zinc-blende InP (F-43m), (Vac_In–H_i) defect complex, charge -1, spin 1/2, about Cs symmetry, nucleus: H with 1 P at 1.42 Å, part of the defect, 3.41 Å from the atom with the most spin by HSE06 → smallest-magnitude principal value of the ¹H hyperfine tensor -1.08 MHz, intermediate-magnitude principal value of the ¹H hyperfine tensor -1.36 MHz, largest-magnitude principal value of the ¹H hyperfine tensor 4.82 MHz
ordered Hf0.5Zr0.5O2 (Pc), (Al_Hf–H_i) defect complex, polar orthorhombic phase, Hf and Zr in alternate (001) planes, charge -1, spin 1/2, about C1 symmetry, nucleus: H with 1 O at 0.98 Å and 1 Zr at 2.46 Å, part of the defect, 3.0 Å from the atom with the most spin by HSE06 (remark: this charge is never the stable one) → smallest-magnitude principal value of the ¹H hyperfine tensor 2.23 MHz, intermediate-magnitude principal value of the ¹H hyperfine tensor 2.52 MHz, largest-magnitude principal value of the ¹H hyperfine tensor 7.41 MHz